Computed values

1. HfTi2Ni4Sb4 (space group I-42m), holes: r2SCAN + SOC (remark: The undoped crystal's own electrons and holes change the coefficient by 10 μV/K or more up to 10¹⁸ per cm³ at 600 K and up to 10¹⁹ at 900 K, and the second set's often at heavier doping and lower temperature too. Those values, of which some even have their sign reversed, hang on the gap, and on giving electrons and holes the same relaxation time. HSE06 gives these bands a gap of 0.88 eV) Seebeck coefficient at 600 K and a carrier concentration of 1e+18 cm⁻³ 662 μV K⁻¹, Seebeck coefficient at 600 K and a carrier concentration of 1e+19 cm⁻³ 581 μV K⁻¹, Seebeck coefficient at 600 K and a carrier concentration of 1e+20 cm⁻³ 384 μV K⁻¹, Seebeck coefficient at 600 K and a carrier concentration of 1e+21 cm⁻³ 192 μV K⁻¹
2. Sr2ZnGe2OS6 (space group P-421m), holes: HSE06 + SOC Seebeck coefficient at 600 K and a carrier concentration of 1e+18 cm⁻³ 760 μV K⁻¹, Seebeck coefficient at 600 K and a carrier concentration of 1e+19 cm⁻³ 561 μV K⁻¹, Seebeck coefficient at 600 K and a carrier concentration of 1e+20 cm⁻³ 363 μV K⁻¹, Seebeck coefficient at 600 K and a carrier concentration of 1e+21 cm⁻³ 168 μV K⁻¹
3. wurtzite-stannite Cu2ZnGeS4 (space group Pmn2_1, no. 31), conduction-band electrons: r2SCAN + SOC (remark: The undoped crystal's own electrons and holes change the coefficient by 10 μV/K or more up to 10¹⁸ per cm³ at 900 K, and the second set's often at heavier doping and lower temperature too. Those values hang on the gap, and on giving electrons and holes the same relaxation time. r2SCAN usually makes a gap too narrow. HSE06 gives these bands a gap of 1.77 eV) Seebeck coefficient at 600 K and a carrier concentration of 1e+18 cm⁻³ -401 μV K⁻¹, Seebeck coefficient at 600 K and a carrier concentration of 1e+19 cm⁻³ -219 μV K⁻¹, Seebeck coefficient at 600 K and a carrier concentration of 1e+20 cm⁻³ -124 μV K⁻¹, Seebeck coefficient at 600 K and a carrier concentration of 1e+21 cm⁻³ -81 μV K⁻¹
4. CdZnSe2 (space group I-42d, no. 122), p-type transport: HSE06 + SOC Seebeck coefficient at 600 K and a carrier concentration of 1e+18 cm⁻³ 600 μV K⁻¹, Seebeck coefficient at 600 K and a carrier concentration of 1e+19 cm⁻³ 403 μV K⁻¹, Seebeck coefficient at 600 K and a carrier concentration of 1e+20 cm⁻³ 216 μV K⁻¹, Seebeck coefficient at 600 K and a carrier concentration of 1e+21 cm⁻³ 87 μV K⁻¹
5. WGe2 (space group Pnma), holes: r2SCAN + SOC (remark: The undoped crystal's own electrons and holes change the coefficient by 10 μV/K or more up to 10²¹ per cm³ at 300 K, up to 10²¹ at 600 K and up to 10²¹ at 900 K, and the second set's often at heavier doping and lower temperature too. Those values hang on the overlap, and on giving electrons and holes the same relaxation time. HSE06 gives these bands no gap) Seebeck coefficient at 600 K and a carrier concentration of 1e+18 cm⁻³ 9 μV K⁻¹, Seebeck coefficient at 600 K and a carrier concentration of 1e+19 cm⁻³ 9 μV K⁻¹, Seebeck coefficient at 600 K and a carrier concentration of 1e+20 cm⁻³ 12 μV K⁻¹, Seebeck coefficient at 600 K and a carrier concentration of 1e+21 cm⁻³ 26 μV K⁻¹
6. LiCuO (space group I4/mmm, no. 139), conduction-band electrons: r2SCAN + SOC Seebeck coefficient at 600 K and a carrier concentration of 1e+18 cm⁻³ -582 μV K⁻¹, Seebeck coefficient at 600 K and a carrier concentration of 1e+19 cm⁻³ -385 μV K⁻¹, Seebeck coefficient at 600 K and a carrier concentration of 1e+20 cm⁻³ -198 μV K⁻¹, Seebeck coefficient at 600 K and a carrier concentration of 1e+21 cm⁻³ -74 μV K⁻¹
7. Ba2Ti3O8 (space group C2/m, no. 12), conduction-band electrons: r2SCAN + SOC Seebeck coefficient at 600 K and a carrier concentration of 1e+18 cm⁻³ -778 μV K⁻¹, Seebeck coefficient at 600 K and a carrier concentration of 1e+19 cm⁻³ -579 μV K⁻¹, Seebeck coefficient at 600 K and a carrier concentration of 1e+20 cm⁻³ -381 μV K⁻¹, Seebeck coefficient at 600 K and a carrier concentration of 1e+21 cm⁻³ -188 μV K⁻¹
8. Cu2ZnSnTe2Se2 (space group Fmm2), electrons: r2SCAN + SOC (remark: The undoped crystal's own electrons and holes change the coefficient by 10 μV/K or more up to 10²⁰ per cm³ at 300 K, up to 10²⁰ at 600 K and up to 10²⁰ at 900 K, and the second set's often at heavier doping and lower temperature too. Those values, of which some even have their sign reversed, hang on the overlap, and on giving electrons and holes the same relaxation time. r2SCAN can close a real gap. HSE06 gives these bands a gap of 0.19 eV) Seebeck coefficient at 600 K and a carrier concentration of 1e+18 cm⁻³ 12 μV K⁻¹, Seebeck coefficient at 600 K and a carrier concentration of 1e+19 cm⁻³ 7 μV K⁻¹, Seebeck coefficient at 600 K and a carrier concentration of 1e+20 cm⁻³ -42 μV K⁻¹, Seebeck coefficient at 600 K and a carrier concentration of 1e+21 cm⁻³ -45 μV K⁻¹